- Ru(0001), with a quarter layer of O in hcp hollows (2×2), band of the C-C stretch of CH bonded to two C and Pt (mixed with the bend of CH bonded to two C and Pt; C-C stretch of CH3 bonded to C; the 3rd highest in wavenumber of 3 such; one mode per cell) at the reacting site after the step Pt(MeCp)Me3 → Pt(MeCp)Me2* + Me*, computational cell 1.0 nm² in area: PBEsol (remark: such values missed their lab check in r2SCAN+rVV10; the product may have lower forms) harmonic wavenumber 1232 cm⁻¹
- amorphous indium gallium zinc oxide with an atomic ratio of In:Ga:Zn = 1:3:2, O atom (bonded to 1 In, 1 Ga and 1 Zn; 2.97 Å from the defect) at an O vacancy holding one H (charge -1; as H on metal; the missing O was bonded to 2 In, 1 Ga and 1 Zn; nearest metals Ga at 2.1 Å, In at 2.2 Å, Zn at 2.2 Å, In at 2.4 Å and Zn at 3.2 Å): r²SCAN (remark: not checked against measurements; a learned potential made the glass; it may ionize in a larger cell; metals trap two of the electrons, and in HSE06 such forms are almost never as stable as charge +1; without the cell's charged background, about 0.2 eV higher per unit of positive charge; with the core hole its sign may differ) initial-state O 1s core-level binding energy shift relative to the O average in the defect-free film -0.43 eV, O 1s BE shift (initial state only, same atom, defective minus pristine) 0.12 eV
- porous organosilica glass (SiCOH) with Me/Si = 2/3 (simulation cell: Si27C18O45H54), reaction Si-O + CH3OH → Si-OCH3 + H-O of one molecule with one Si-O bond, prior to gas exposure, at one typical 1.61 Å bond between the Si to be attacked (bound to 4 O) and the leaving O (bound to 2 Si, bond angle 143°): r²SCAN+rVV10 (remark: the glass is a bond-switching model) Bader charge on the attacked Si atom 3.27 e, q_Bader(leaving O) -1.64 e
- the reaction Mo((CH3)3CN)2(N(CH3)2)2(g) + 12 O2(g) → Mo(s) + 12 CO2(g) + 15 H2(g) + 2 N2(g): optB88-vdW//rev-vdW-DF2 (remark: this method missed its lab check, putting depositions too far uphill) reaction energy from total electronic energies -41.81 eV, free energy of reaction, ΔGr, at 200 °C and a partial pressure of 1 bar for each gas -53.62 eV, free energy of reaction, ΔGr, at 300 °C and a partial pressure of 1 bar for each gas -55.52 eV, free energy of reaction, ΔGr, at 400 °C and a partial pressure of 1 bar for each gas -57.46 eV
- a-InZnO (In:Zn = 1:3), In atom (with a share of the trapped electrons; neighbours O at 2.15, 2.15, 2.23 and 2.34 Å; nearest metal Zn at 2.70 Å; 2.08 Å from the defect) at an O vacancy (charge 0; the missing O was bonded to 2 In and 1 Zn; nearest metals Zn at 1.2 Å, In at 1.9 Å, In at 2.1 Å, Zn at 3.2 Å and Zn at 3.4 Å): LAK ΔSCF on r²SCAN geometries (remark: not checked against measurements; a learned potential made the glass) ΔBE(In 3d) relative to the In mean in the defect-free film -0.15 eV
- aluminum (space group Fm-3m, #225), brittle cleavage along a (111) sheet of Ge solutes occupying Al lattice sites, germanium sheet concentration 3.63/nm², equivalent to 1 in every 4 primitive planar cells, neutral supercell, to be split at an interlayer distance of 2.30 Å, Ge in the still intact crystal: r²SCAN (remark: estimated from the stress that remains) expansion perpendicular to the sheet 0.07 Å
- 4H-SiC(0001), with one H on each top Si atom, band of the antisymmetric N-C stretch of CH3 bonded to N (mixed with the rock of CH3 bonded to N; 2 modes per cell) at the reacting site after the step Si-H* + Hf(NMe2)4 → Si-Hf(NMe2)3* + HNMe2, 1.0 nm² cell: PBEsol (remark: the product may have lower forms) average bond length for the stretching mode 1.446 Å
- splitting of surface-bound SiH3Br into surface-bound SiH2Br and one hydrogen adatom on the molybdenum/silicon-terminated (110) face of tetragonal MoSi2: rev-vdW-DF2 (remark: it probably has a faster way to split; the saddle is mainly another motion than the bond's breaking; further bonds break past the saddle) d(Si–H) at the transition state for the bond being cleaved 2.33 Å, magnitude of the TS imaginary frequency with the slab atoms held fixed 143 cm⁻¹, net atomic Bader charges summed over the adsorbate in the transition state -0.64 e, E_ZPE(TS) − E_ZPE(IS) -0.09 eV
- pre-reaction complex of the gas-phase protolysis Ta(OH)3Cl2 + H2O → Ta(OH)4Cl + HCl, singlet state: ωB97X-D3(BJ) ΔS(298 K, 1 bar) relative to separated reactants -135.6 J/(mol K), sum of Hirshfeld charges on the atoms of the first reactant -0.19 e
- carbon (space group Fd-3m, #227), In_C at the (111) intrinsic stacking fault, 0 charge state, its own carrier present, heavy-doping regime: r²SCAN Bader charge of In at the site nearest the fault plane 1.36 e, nearest-neighbor distance of In on the site nearest the fault plane 1.891 Å, QTAIM charge of In at a site remote from the fault 1.34 e, distance between In and its closest neighboring atom, far from the fault 1.888 Å, relaxation volume at a bulk-like site far from the fault plane 16.5 Å3
- amorphous indium gallium zinc oxide with an atomic ratio of In:Ga:Zn = 2:1:3, In atom (with a share of the trapped electrons; neighbours O at 2.21, 2.22, 2.23, 2.27 and 2.46 Å; nearest metal Ga at 3.02 Å; 5.73 Å from the defect) at an O vacancy holding one H (charge -1; as H on metal; the missing O was bonded to 2 In and 2 Zn; nearest metals Zn at 1.8 Å, Zn at 1.9 Å, In at 2.4 Å, In at 3.1 Å and Zn at 3.5 Å): r²SCAN (remark: such values missed their lab check, which had only other elements; a learned potential made the glass; the structure isn't a minimum in HSE06; it may ionize in a larger cell; metals trap two of the electrons, and in HSE06 such forms are almost never as stable as charge +1) ¹¹⁵In C_Q 161 MHz, quadrupole asymmetry parameter η 0.05
- bixbyite-structure In2O3(111) surface hydroxylated with 3.4 bridge-bonded OH per nm², reaction OH* + EtOH → OEt* + H2O (surface group's replacement), slab model with a 1.78 nm² lateral cell: RPBE//r²SCAN+rVV10 (remark: not checked against measurements; the barrier may be largely the molecule's release from another site) surface reaction barrier from the adsorbed reactant, E_act 0.53 eV, apparent activation energy (TS relative to the separated reactants) 0.17 eV, ΔE‡_rev, largest rise from a minimum to a saddle 0.36 eV, overall activation energy, largest rise from any state to a later one, with desorption included 0.58 eV